DFT results

At the TASK level, MgBe3Se4 in P-43m, cubic (under biaxial strain of -1.5% in the (001) plane) shows a hole mass (harmonic mean over directions) of 0.513 m_e.

At the GFN1-xTB (tight binding) level, Nb2Se in P4/nmm, tetragonal (under biaxial strain of +2% in the (001) plane) (remark: doubtful: it relaxed to a cell whose proportions differ from the given one's by over 8%) shows a density of states within about 0.2 eV of the Fermi level of 1.456 states/eV per atom, an energy relative to the unstrained cell of 6.440 meV/atom and a mean in-plane stress, positive in tension of 2.490 GPa.